β-ZrSi [Cmcm], (010) surface by r²SCAN => workfunction 3.14 eV